Computed values

In the lab, ZrO2 (tetragonal, P42/nmc) shows a mean surface energy of 0.9 J/m² (nanostructure, surface enthalpy, nanocrystalline samples, area from XRD crystallite size, oxide melt solution calorimetry). When the (100) surface of ZrO2 (space group P42/nmc) (9.0 Å film) is calculated with r2SCAN meta-GGA (remark: doubtful: it includes the strain energy of another functional's geometry), the E_surf is 1.62 J m-2.
When the (11-20) surface of In3Al2As4Sb (space group R3m, rhombohedral) (8.6 Å film) is calculated with PET-OMat-S (machine-learned potential), the E_surf is 0.42 J m-2.
When the (110) surface of PbGe (space group F-43m) (13.6 Å film) is calculated with DFT (PBE), the E_surf is 0.50 J m-2.
We ran AM05 on the (110) surface of Li3Ag (space group Fm-3m, cubic) (4.5 Å film) and found that its E_surf is 0.68 J m-2.
When the (001) surface of rock-salt RbBr (space group Fm-3m) (13.6 Å film) is calculated with SCAN (remark: doubtful: it includes the strain energy of another functional's geometry), the E_surf is 0.12 J m-2.
When the (0001) surface of Fe3Sn (space group P63/mmc, hexagonal) (6.4 Å film) is calculated with r2SCAN meta-GGA (remark: doubtful: it includes the strain energy of another functional's geometry), the E_surf is 1.46 J m-2.
When the (001) surface of orthorhombic BaCl2 (space group Pnma) (14.0 Å film) is calculated with PET-OMat-S (machine-learned potential), the E_surf is 0.21 J m-2.
We ran PBE+D3(BJ) on the (110) surface of thortveitite-type magnesium pyroarsenate (space group C2/m, monoclinic) (15.3 Å film) (remark: doubtful: it includes the strain energy of another functional's geometry) and found that its E_surf is 0.75 J m-2.
We ran r2SCAN meta-GGA on the (10-10) surface of hexagonal close-packed iridium (14.1 Å film) and found that its E_surf is 2.44 J m-2.
We ran DFT (PBEsol) on the (100) surface of PbCd2S3 (space group Imm2, orthorhombic) (8.4 Å film) and found that its E_surf is 0.30 J m-2.
When the (010) surface of ZrTiSi2 (space group Pmn21, orthorhombic) (13.4 Å film) is calculated with MACE-MPA-0 (machine-learned potential), the E_surf is 2.24 J m-2.
We ran PET-OMAD-S (machine-learned potential) on the (100) surface of Tl2PbSnTe4 (space group C2/m) (22.2 Å film) and found that its E_surf is 0.33 J m-2.